Compound	Symmetry	System	Method	Remark	Ionisation energy [eV]
orthorhombic CaCl₂(0 0 1)	Pnnm	8.2 Å thick film	optB88-vdW	-	7.25
Bi₂InSbTe₆	-	two-dimensional (2D) nanosheet	PBEsol+D3(BJ)	doubtful	5.19
wurtzite-derived ZnSiN₂(1 0 0)	-	5.2 Å thick film	GGA-PBE	-	5.65
ordered Sc₀.₆Ga₀.₄N(1 1 0)	I4/mmm	8.8 Å thick film	GGA-PBE	-	3.68